DFT results

antimony sulfide (Sb2S3) [R-3m], +2.4% biaxial strain in the (0001) plane, other dimensions held
functional: PET-OMat-S+D3(BJ) (machine-learned potential)
lowest zone-centre optic mode frequency (negative when imaginary): 49.12 cm^-1

L12 Pt3Ag [Pm-3m]
functional: PBEsol
lowest zone-centre optic mode frequency (negative when imaginary): 125.1 cm^-1

Li5GaN2Te [P4/mmm]
functional: LDA
lowest zone-centre optic mode frequency (negative when imaginary): 83.78 cm^-1

barium strontium zirconium oxide BaSrZr2O6 [Pmm2]
functional: PBEsol
lowest zone-centre optic mode frequency (negative when imaginary): 45.54 cm^-1
average electronic part of the relative permittivity: 4.776
static refractive index n(0) averaged over directions: 2.186

TiSiO4 [P2]
functional: SevenNet-l3i5+D3(BJ) (machine-learned potential)
lowest zone-centre optic mode frequency (negative when imaginary): 30.75 cm^-1

sodium copper selenide NaCuSe [P4/nmm], -1% uniaxial strain along [110]
functional: PBEsol
lowest zone-centre optic mode frequency (negative when imaginary): 51.54 cm^-1

smithsonite (ZnCO3) [R-3c], at 10 GPa
functional: PBEsol
lowest zone-centre optic mode frequency (negative when imaginary): 145.4 cm^-1
average electronic part of the relative permittivity: 3.536
static refractive index n(0) averaged over directions: 1.881
birefringence (ne − no): -0.259
lab value: ZnCO3 (R-3c) at ambient pressure: refractive index = 1.7; ZnCO3 (smithsonite, R-3c) at ambient pressure: size of the birefringence = 0.228 (at 589 nm)

SiGe [P3m1]
functional: rVV10
lowest zone-centre optic mode frequency (negative when imaginary): 64.24 cm^-1

Ga2AlP2As [P3m1]
functional: PET-MAD-S 1.6 (machine-learned potential)
lowest zone-centre optic mode frequency (negative when imaginary): 66.07 cm^-1

lithium metatitanate (Li2TiO3) [Immm]
functional: PBEsol
lowest zone-centre optic mode frequency (negative when imaginary): -179.4 cm^-1
average electronic part of the relative permittivity: 5.452
static refractive index n(0) averaged over directions: 2.335

InGaAsBi [Pmm2]
functional: PBE
remark: doubtful: differences from other cells or methods may come from unequal k-meshes, smearings or other settings
lowest zone-centre optic mode frequency (negative when imaginary): 30.77 cm^-1

intermetallic MnFeCo3Pt3 [R-3m]
functional: PET-OMat-S (machine-learned potential)
lowest zone-centre optic mode frequency (negative when imaginary): 65.44 cm^-1